Cd2CsK3Pb2 [Pm, no. 6]
functional: r2SCAN meta-GGA
avg. Bader vol. (Cs): 43.8 Å^3
avg. Bader vol. (K): 27.6 Å^3
avg. Bader vol. (Cd): 41.3 Å^3
avg. Bader vol. (Pb): 60.5 Å^3